Simulation summary

1. Ba1 Cu2 Ga1 S4 (space group I-42m), (100) slab, 6.3 Å thick film: HSE06 hybrid DFT density of states within about 0.2 eV of the Fermi energy 0.511 states/eV per atom
2. La1 Mg1 Pd1 Si2 (space group I-4m2), (100) slab, 10.4 Å thick film: DFT (PBEsol) density of states within about 0.2 eV of the Fermi energy 0.408 states/eV per atom
3. Al4 Co1 Ir1 Rh2 (space group R-3m): DFT (PBEsol) density of states within about 0.2 eV of the Fermi energy 0.394 states/eV per atom, G_H 108.9 GPa, Young's modulus E in the Hill approximation 279.6 GPa, stiffness matrix element C11 373.2 GPa, stiffness matrix element C12 142.8 GPa, stiffness matrix element C13 128.0 GPa
4. Heusler V3Al: r2SCAN meta-GGA density of states within about 0.2 eV of the Fermi energy 0.797 states/eV per atom, average v_F 1.529 10⁵ m/s
5. Sc4Ni2ZnGa (space group R-3m), (10-10) surface, 5.3 Å film: HSEsol density of states within about 0.2 eV of the Fermi energy 0.645 states/eV per atom
6. Co1 Cr2 (space group I4/mmm), (001) slab, 11.1 Å thick film: HSE12 density of states within about 0.2 eV of the Fermi energy 0.341 states/eV per atom
7. P2 Y1 Zr1 (space group R-3m): r2SCAN meta-GGA density of states within about 0.2 eV of the Fermi energy 0.373 states/eV per atom, average v_F 6.512 10⁵ m/s
8. Fe2Zr3Si4, (010) film, about 8 Å thick (on the ordered crystal's own axes): DFT (PBEsol) density of states within about 0.2 eV of the Fermi energy 0.700 states/eV per atom, DOS spin polarization near E_F -16.59 %, largest atomic spin magnetic moment 1.885 μB
9. C2 Ta1 Zr1 (space group Pmmn), (010) slab, 9.1 Å thick film: optB88-vdW density of states within about 0.2 eV of the Fermi energy 0.203 states/eV per atom
10. Co3 Ru2 (space group Immm), (110) slab, 8.4 Å thick film: DFT-LDA density of states within about 0.2 eV of the Fermi energy 1.534 states/eV per atom, DOS spin polarization near E_F -29.71 %, largest atomic spin magnetic moment 1.592 μB
11. Ir1 Rh2 (space group I41/amd), (001) slab, 5.7 Å thick film: r2SCAN meta-GGA density of states within about 0.2 eV of the Fermi energy 1.412 states/eV per atom
12. Al3 Cu1 Si2 Y3 (space group P-62m), (10-10) slab, 11.9 Å thick film: r2SCAN meta-GGA (remark: doubtful) density of states within about 0.2 eV of the Fermi energy 0.456 states/eV per atom
13. Ag3 Cu1 (space group P4/nmm), (100) slab, 4.3 Å thick film: r2SCAN meta-GGA density of states within about 0.2 eV of the Fermi energy 0.266 states/eV per atom
14. Ir1 Ta3 Zr2 (space group P63/mmc), (10-10) slab, 4.8 Å thick film: r2SCAN meta-GGA density of states within about 0.2 eV of the Fermi energy 1.312 states/eV per atom
15. Fe3Pt (space group I4/mmm): HSE06 hybrid DFT (remark: doubtful: the run may have ended in a false, metastable or unconverged electronic or spin state) density of states within about 0.2 eV of the Fermi energy 0.435 states/eV per atom, DOS spin polarization near E_F -56.44 %, largest atomic spin magnetic moment 3.252 μB [observed: Fe3Pt (ordered fcc, Pm-3m): ordered moment = 2.7 μB (for Fe)]
16. ordered Sc2In0.5Al0.5 (space group P-6m2), (11-20) slab, 9.8 Å thick film: SOGGA density of states within about 0.2 eV of the Fermi energy 1.286 states/eV per atom
17. Co1 Ga1 Pt1 Ti1 (space group I-4m2): r2SCAN meta-GGA density of states within about 0.2 eV of the Fermi energy 0.288 states/eV per atom, average v_F 2.612 10⁵ m/s
18. Ca1 Rh1 Si1 (space group P4/nmm): rev-vdW-DF2 density of states within about 0.2 eV of the Fermi energy 0.457 states/eV per atom
19. Sc2ZrIn, (100) film, about 13 Å thick ({110} on the underlying tetragonal axes): HISS density of states within about 0.2 eV of the Fermi energy 1.193 states/eV per atom
20. marcasite-type nickel diarsenide, (100) slab, 4.7 Å thick film: r2SCAN meta-GGA density of states within about 0.2 eV of the Fermi energy 0.603 states/eV per atom
21. Ag1 Ga1 In2 Sc4 (space group R-3m), (10-10) slab, 5.6 Å thick film: HSE06 hybrid DFT density of states within about 0.2 eV of the Fermi energy 0.738 states/eV per atom
22. MgYScAl (space group F-43m), (110) surface, 10.0 Å film: vdW-DF3-opt2 density of states within about 0.2 eV of the Fermi energy 0.996 states/eV per atom
23. Co1 Ni2 Zn1 (space group R-3m), (11-20) slab, 6.3 Å thick film: HSE06 hybrid DFT (remark: doubtful: the run may have ended in a false, metastable or unconverged electronic or spin state) density of states within about 0.2 eV of the Fermi energy 0.265 states/eV per atom, DOS spin polarization near E_F 9.55 %, largest atomic spin magnetic moment 2.358 μB
24. Mo1 Pd2 (space group Cmcm), (100) slab, 4.1 Å thick film: vdW-DF3-opt1 density of states within about 0.2 eV of the Fermi energy 1.476 states/eV per atom
25. S3 Zr2 (space group C2/m), (010) slab, 5.4 Å thick film: BEEF-vdW density of states within about 0.2 eV of the Fermi energy 0.565 states/eV per atom
26. P1 Pd1 Ti1 (space group Pnma), (001) slab, 3.6 Å thick film: r2SCAN meta-GGA density of states within about 0.2 eV of the Fermi energy 0.917 states/eV per atom
27. Zr3Co2Ga4 (space group C2/m), (110) surface, 14.9 Å film: DFT (PBEsol) density of states within about 0.2 eV of the Fermi energy 0.673 states/eV per atom
28. Ir1 Pt1 W2 (space group P4/mmm), (110) slab, 7.7 Å thick film: r2SCAN+rVV10+SOC density of states within about 0.2 eV of the Fermi energy 0.651 states/eV per atom
29. ordered Ga0.5Al0.5As0.5Sb0.5 (space group Cm), (010) slab, 5.3 Å thick film: MS1 density of states within about 0.2 eV of the Fermi energy 0.298 states/eV per atom
30. Hf3N (space group R-3c), (11-20) surface, 11.0 Å film: HSE06 hybrid DFT density of states within about 0.2 eV of the Fermi energy 0.533 states/eV per atom
31. Ir1 Ni1 Sn4 (space group P4/mmm), (101) slab, 10.9 Å thick film: HSE06 hybrid DFT density of states within about 0.2 eV of the Fermi energy 0.231 states/eV per atom
32. Al2 Pd1 Pt8 (space group C2/m), (001) slab, 17.8 Å thick film: DFT (PBEsol) density of states within about 0.2 eV of the Fermi energy 0.828 states/eV per atom